At the HSE06 + spin-orbit coupling level, electrons in AgCdAlTe3 (space group Cm) shows a highest power factor over relaxation time (300 K) of 8.9 ×10¹⁰ W/(m K² s), a highest power factor over relaxation time (600 K) of 24 ×10¹⁰ W/(m K² s) and a highest power factor over relaxation time (900 K) of 39 ×10¹⁰ W/(m K² s).
At the r2SCAN + spin-orbit coupling level, free holes in triclinic AlGaZnTe₃Se (space group #1) shows a highest power factor over relaxation time (with a coefficient of at least 100 microvolt per K, 300 K) of 5.5 ×10¹⁰ W/(m K² s) and a highest power factor over relaxation time (with a coefficient of at least 100 microvolt per K, 600 K) of 25 ×10¹⁰ W/(m K² s).
According to HSE06 + spin-orbit coupling, electron transport in orthorhombic AuCsTe (space group #51) has a highest power factor over relaxation time (300 K) of 3.4 ×10¹⁰ W/(m K² s), a highest power factor over relaxation time (600 K) of 9.1 ×10¹⁰ W/(m K² s) and a highest power factor over relaxation time (900 K) of 16 ×10¹⁰ W/(m K² s).
According to HSE06 + spin-orbit coupling, free holes in trigonal SrBa₂O₃ (space group #164) has a highest power factor over relaxation time (300 K) of 28 ×10¹⁰ W/(m K² s), a highest power factor over relaxation time (600 K) of 48 ×10¹⁰ W/(m K² s) and a highest power factor over relaxation time (900 K) of 58 ×10¹⁰ W/(m K² s).
According to r2SCAN + spin-orbit coupling, electron transport in cubic RhYTe (space group #216) (remark: The undoped crystal's own electrons and holes change the coefficient by 10 μV/K or more up to 10¹⁸ per cm³ at 600 K and up to 10¹⁹ at 900 K, and the second set's often at heavier doping and lower temperature too. Those values hang on the gap, and on giving electrons and holes the same relaxation time. r2SCAN usually makes a gap too narrow. HSE06 gives these bands a gap of 0.79 eV) has a highest power factor over relaxation time (with a coefficient of at least 100 microvolt per K, 300 K) of 18 ×10¹⁰ W/(m K² s).
According to r2SCAN + spin-orbit coupling, free holes in monoclinic ZnSeO₃·H₂O (space group #14) has a highest power factor over relaxation time (300 K) of 19 ×10¹⁰ W/(m K² s), a highest power factor over relaxation time (600 K) of 32 ×10¹⁰ W/(m K² s) and a highest power factor over relaxation time (900 K) of 37 ×10¹⁰ W/(m K² s).
According to r2SCAN + spin-orbit coupling, electron transport in orthorhombic MgB₂C₂ (space group #64) (remark: The undoped crystal's own electrons and holes change the coefficient by 10 μV/K or more up to 10¹⁸ per cm³ at 900 K, and the second set's often at heavier doping and lower temperature too. Those values hang on the gap, and on giving electrons and holes the same relaxation time. r2SCAN usually makes a gap too narrow. HSE06 gives these bands a gap of 1.85 eV) has a highest power factor over relaxation time (300 K) of 23 ×10¹⁰ W/(m K² s), a highest power factor over relaxation time (600 K) of 62 ×10¹⁰ W/(m K² s) and a highest power factor over relaxation time (900 K) of 97 ×10¹⁰ W/(m K² s).
According to r2SCAN + spin-orbit coupling, electron transport in monoclinic TiMgSiO₅ (space group #9) has a highest power factor over relaxation time (300 K) of 13 ×10¹⁰ W/(m K² s), a highest power factor over relaxation time (600 K) of 25 ×10¹⁰ W/(m K² s) and a highest power factor over relaxation time (900 K) of 29 ×10¹⁰ W/(m K² s).
At the r2SCAN + spin-orbit coupling level, free holes in orthorhombic NaZnSiO₄H (space group #19) shows a highest power factor over relaxation time (300 K) of 15 ×10¹⁰ W/(m K² s), a highest power factor over relaxation time (600 K) of 22 ×10¹⁰ W/(m K² s) and a highest power factor over relaxation time (900 K) of 24 ×10¹⁰ W/(m K² s).
According to HSE06 + spin-orbit coupling, holes in Zr2N2S (space group P-3m1) has a highest power factor over relaxation time (with a coefficient of at least 100 microvolt per K, 600 K) of 8.4 ×10¹⁰ W/(m K² s) and a highest power factor over relaxation time (with a coefficient of at least 100 microvolt per K, 900 K) of 18 ×10¹⁰ W/(m K² s).
According to r2SCAN + spin-orbit coupling, electrons in Na2SrP4O12 (space group P4/nbm) has a highest power factor over relaxation time (with a coefficient of at least 100 microvolt per K, 600 K) of 8.3 ×10¹⁰ W/(m K² s).
According to HSE06 + spin-orbit coupling, electron transport in monoclinic SnBeAsP (space group #9) has a highest power factor over relaxation time (with a coefficient of at least 100 microvolt per K, 300 K) of 7.8 ×10¹⁰ W/(m K² s) and a highest power factor over relaxation time (with a coefficient of at least 100 microvolt per K, 600 K) of 26 ×10¹⁰ W/(m K² s).
At the r2SCAN + spin-orbit coupling level, electron transport in trigonal RhAgBaF₆ (space group #149) (remark: The electrons are so heavy that they may hop rather than move in bands, which the calculation assumes) shows a highest power factor over relaxation time (300 K) of 12 ×10¹⁰ W/(m K² s), a highest power factor over relaxation time (600 K) of 11 ×10¹⁰ W/(m K² s) and a highest power factor over relaxation time (900 K) of 8.5 ×10¹⁰ W/(m K² s).
According to r2SCAN + spin-orbit coupling, electron transport in triclinic selenium monosulfide (space group #1) has a highest power factor over relaxation time (300 K) of 13 ×10¹⁰ W/(m K² s), a highest power factor over relaxation time (600 K) of 40 ×10¹⁰ W/(m K² s) and a highest power factor over relaxation time (900 K) of 61 ×10¹⁰ W/(m K² s).
According to r2SCAN + spin-orbit coupling, electron transport in monoclinic VK₃O₃S (space group #11) (remark: The electrons are so heavy that they may hop rather than move in bands, which the calculation assumes) has a highest power factor over relaxation time (300 K) of 9.6 ×10¹⁰ W/(m K² s), a highest power factor over relaxation time (600 K) of 9.0 ×10¹⁰ W/(m K² s) and a highest power factor over relaxation time (900 K) of 7.8 ×10¹⁰ W/(m K² s).
According to HSE06 + spin-orbit coupling, electron transport in tetragonal lanthanum gallate (space group #140) has a highest power factor over relaxation time (300 K) of 3.3 ×10¹⁰ W/(m K² s), a highest power factor over relaxation time (600 K) of 8.8 ×10¹⁰ W/(m K² s) and a highest power factor over relaxation time (900 K) of 19 ×10¹⁰ W/(m K² s).
According to HSE06 + spin-orbit coupling, electron transport in monoclinic Sn₂AgAs₃ (space group #9) has a highest power factor over relaxation time (300 K) of 6.0 ×10¹⁰ W/(m K² s), a highest power factor over relaxation time (600 K) of 21 ×10¹⁰ W/(m K² s) and a highest power factor over relaxation time (900 K) of 42 ×10¹⁰ W/(m K² s).
At the r2SCAN + spin-orbit coupling level, electrons in SrTeSe2 (space group Pm) (remark: The undoped crystal's own electrons and holes change the coefficient by 10 μV/K or more up to 10¹⁸ per cm³ at 600 K and up to 10¹⁹ at 900 K, and the second set's often at heavier doping and lower temperature too. Those values hang on the gap, and on giving electrons and holes the same relaxation time. r2SCAN usually makes a gap too narrow. HSE06 gives these bands a gap of 0.78 eV) shows a highest power factor over relaxation time (300 K) of 5.2 ×10¹⁰ W/(m K² s), a highest power factor over relaxation time (600 K) of 18 ×10¹⁰ W/(m K² s) and a highest power factor over relaxation time (900 K) of 34 ×10¹⁰ W/(m K² s).
At the r2SCAN + spin-orbit coupling level, free holes in hexagonal SnAgY (space group #186) (remark: The undoped crystal's own electrons and holes change the coefficient by 10 μV/K or more up to 10²⁰ per cm³ at 300 K, up to 10²⁰ at 600 K and up to 10²¹ at 900 K, and the second set's often at heavier doping and lower temperature too. Those values, of which some even have their sign reversed, hang on the overlap, and on giving electrons and holes the same relaxation time. r2SCAN can close a real gap. HSE06 gives these bands no gap) shows a highest power factor over relaxation time (300 K) of 0.99 ×10¹⁰ W/(m K² s), a highest power factor over relaxation time (600 K) of 3.5 ×10¹⁰ W/(m K² s) and a highest power factor over relaxation time (900 K) of 5.7 ×10¹⁰ W/(m K² s).
According to r2SCAN + spin-orbit coupling, holes in x-Ca2SiO4 (space group P21/c) (remark: The holes are so heavy that they may hop rather than move in bands, which the calculation assumes) has a highest power factor over relaxation time (300 K) of 4.3 ×10¹⁰ W/(m K² s), a highest power factor over relaxation time (600 K) of 5.4 ×10¹⁰ W/(m K² s) and a highest power factor over relaxation time (900 K) of 5.6 ×10¹⁰ W/(m K² s).
At the r2SCAN + spin-orbit coupling level, electrons in BiInSe3 (space group Cmc21) (remark: The undoped crystal's own electrons and holes change the coefficient by 10 μV/K or more up to 10¹⁸ per cm³ at 900 K, and the second set's often at heavier doping and lower temperature too. Those values hang on the gap, and on giving electrons and holes the same relaxation time. r2SCAN usually makes a gap too narrow. HSE06 gives these bands a gap of 1.15 eV) shows a highest power factor over relaxation time (300 K) of 6.2 ×10¹⁰ W/(m K² s), a highest power factor over relaxation time (600 K) of 21 ×10¹⁰ W/(m K² s) and a highest power factor over relaxation time (900 K) of 39 ×10¹⁰ W/(m K² s).
At the r2SCAN + spin-orbit coupling level, free holes in tetragonal CdHg₃S₄ (space group #121) (remark: The undoped crystal's own electrons and holes change the coefficient by 10 μV/K or more up to 10¹⁸ per cm³ at 300 K, up to 10¹⁹ at 600 K and up to 10²⁰ at 900 K, and the second set's often at heavier doping and lower temperature too. Those values, of which some even have their sign reversed, hang on the gap, and on giving electrons and holes the same relaxation time. r2SCAN usually makes a gap too narrow. HSE06 gives these bands a gap of 0.82 eV) shows a highest power factor over relaxation time (300 K) of 13 ×10¹⁰ W/(m K² s), a highest power factor over relaxation time (600 K) of 38 ×10¹⁰ W/(m K² s) and a highest power factor over relaxation time (900 K) of 66 ×10¹⁰ W/(m K² s).
At the r2SCAN + spin-orbit coupling level, electron transport in rhombohedral AlGa₄Sb₅ (space group #160) (remark: The undoped crystal's own electrons and holes change the coefficient by 10 μV/K or more up to 10¹⁸ per cm³ at 900 K, and the second set's often at heavier doping and lower temperature too. Those values hang on the gap, and on giving electrons and holes the same relaxation time. r2SCAN usually makes a gap too narrow. HSE06 gives these bands a gap of 0.76 eV) shows a highest power factor over relaxation time (300 K) of 11 ×10¹⁰ W/(m K² s), a highest power factor over relaxation time (600 K) of 33 ×10¹⁰ W/(m K² s) and a highest power factor over relaxation time (900 K) of 69 ×10¹⁰ W/(m K² s).
At the r2SCAN + spin-orbit coupling level, holes in CaZnSi (space group P63/mmc) (remark: The undoped crystal's own electrons and holes change the coefficient by 10 μV/K or more up to 10²⁰ per cm³ at 300 K, up to 10²⁰ at 600 K and up to 10²⁰ at 900 K, and the second set's often at heavier doping and lower temperature too. Those values, of which some even have their sign reversed, hang on the overlap, and on giving electrons and holes the same relaxation time. r2SCAN can close a real gap. HSE06 gives these bands no gap) shows a highest power factor over relaxation time (300 K) of 1.8 ×10¹⁰ W/(m K² s), a highest power factor over relaxation time (600 K) of 6.5 ×10¹⁰ W/(m K² s) and a highest power factor over relaxation time (900 K) of 13 ×10¹⁰ W/(m K² s).